Computed values

[r²SCAN+U] FeGa2(PO4)3 in C2, No. 5, (10-1)-oriented surface, O termination above O and GaPO2: occupied surface-state energy referenced to the valence band top = 0.18 eV, surface LUMO depth below the bulk conduction band minimum = 0.69 eV, average surface stress (f_xx + f_yy)/2 (positive in tension) = 0.1 N/m